Calculated properties

Task: estimate the DFT-HSE06 result for NiPt7Sn8 (P-3m1).
Answer: calculated energy gap 0.00 eV

Q: What does HISS give for the (010) Sr3In4Al2 surface (C2/m) (d_slab = 9.7 Å)?
A: The calculated energy gap is 0.00 eV.

Q: What does DFT-PBEsol give for a (100) surface slab of LaAg4Al2 (~10 Å thick, indexed on the ordered crystal's axes)?
A: The calculated energy gap is 0.00 eV.

Q: What does r2SCAN+D3(BJ) give for the (11-20) Pb2CGe surface (R3m) (d_slab = 6.1 Å)?
A: The calculated energy gap is 0.00 eV.

Task: estimate the r2SCAN+rVV10 result for MgTi4N5 (Immm).
Answer: calculated energy gap 0.00 eV

Task: estimate the DFT-r2SCAN result for LaIrRhSnP (P4/nmm).
Answer: calculated energy gap 0.00 eV

Task: estimate the r2SCAN+rVV10 result for the (100) surface of RuIn3 (P42/mnm) (10.5 Å film).
Answer: calculated energy gap 0.00 eV

Task: estimate the DFT-PBEsol result for Sr3CaAu2P2 (Cm) (remark: doubtful: it relaxed to a cell whose proportions differ from the given one's by over 8%).
Answer: calculated energy gap 0.34 eV